DFT results

Compound & System & Theory & Remark & Energy change on moving the solute from a substitutional site in bulk Ru to the segregation site [eV] \\
\hline
W segregating to the (21$\bar{3}$1) twin boundary of hexagonal close-packed Ru & substituted for Ru where the boundary is most open, one solute atom per 0.93 nm² of grain boundary & DFT (r2SCAN) & this method missed its lab check & -0.24 \\